First-principles data

Si(111) with a monolayer of H (one on each outermost Si atom), etch step (*Si)GeBr3 + HCl(g) → *SiH + GeBr3Cl(g) (HCl breaking the last Ge-Si back bond), 1.15 nm² cell by r²SCAN+rVV10 -> length of the new Si-H bond in the product 1.50 Å